DFT-r2SCAN gives the (116) surface of terbium manganese silicide (TbMn2Si2) (space group I4/mmm) a surface energy of 1.6 J/m².
DFT-r2SCAN gives the (10-10) surface of lead magnesium oxide (PbMgO3) (space group R3c) a surface energy of 1.4 J/m².
DFT-r2SCAN gives the (001) surface of Cu2InSe2S (space group C2/m) a surface energy of 0.3 J/m².
DFT-r2SCAN predicts that the (10-1) surface of scandium silver nitride (Sc3AgN) (space group C2/c) has a surface energy of 1.7 J/m².
DFT-r2SCAN gives the (101) surface of Sr2FeCrAsO3 (space group P4/nmm) a surface energy of 1.1 J/m².
DFT-r2SCAN gives the (11-20) surface of ZrPtAl intermetallic (space group P-62m) a surface energy of 1.9 J/m².
DFT-r2SCAN predicts that the (101) surface of ZrGeO4 (zirconium germanate) (space group P-421m) has a surface energy of 0.8 J/m².
DFT-r2SCAN gives the (100) surface of MnFe3Al4 (space group P4/mmm) a surface energy of 2.0 J/m².
r²SCAN+rVV10 gives the (11-1) surface of ordered ZnSnAs1.5P0.5 (space group C2) a surface energy of 0.8 J/m².
DFT-r2SCAN gives the (24-1) surface of Ba15CdO4F24 (space group Cm) a surface energy of 0.4 J/m².
DFT-r2SCAN gives the (201) surface of thulium iron silicide (TmFe3Si2) (space group Pmmn) a surface energy of 2.1 J/m².
DFT-r2SCAN predicts that the (01-15) surface of ZrTi2N2 (space group R-3m) has a surface energy of 1.7 J/m².
DFT-r2SCAN predicts that the (001) surface of Ba2ErO3Cl (space group P4/nmm) has a surface energy of 0.2 J/m².
r²SCAN+rVV10 gives the (0001) surface of Ca2AsI (space group R-3m) a surface energy of 0.5 J/m².
DFT-r2SCAN gives the (210) surface of gallium titanium nitride (GaTi8N4) (space group I4/m) a surface energy of 2.2 J/m².
DFT-PBEsol predicts that the (10-10) surface of molybdenum cobalt phosphide (MoCoP2) (space group P63/mmc) (no spin) has a surface energy of 2.3 J/m².
r²SCAN+rVV10 predicts that the (010) surface of zirconium tantalum carbide (ZrTa2C2) (space group Immm) has a surface energy of 2.6 J/m².
r²SCAN+rVV10 gives the (321) surface of thallium zinc tin telluride (Tl2ZnSnTe4) (space group I-42m) a surface energy of 0.4 J/m².
r²SCAN+D4 gives the (001) surface of ordered MoTe0.5Se1.5 (space group Cmce) a surface energy of 0.2 J/m².
DFT-r2SCAN gives the (11-1) surface of HfSi2O6 (space group C2/c) a surface energy of 1.1 J/m².
r²SCAN+rVV10 gives the (001) surface of Ag8Cd3ZrGe4Te12Se4 (space group Cm) a surface energy of 0.3 J/m².
DFT-r2SCAN predicts that the (010) surface of cadmium zinc oxide (Cd2ZnO3) (space group Imm2) has a surface energy of 1.0 J/m².
DFT-r2SCAN predicts that the (310) surface of calcium lead telluride (CaPb15Te16) (space group Im-3m) has a surface energy of 0.3 J/m².
r²SCAN+rVV10 predicts that the (0001) surface of Bi2AsTe (space group R-3m) has a surface energy of 0.4 J/m².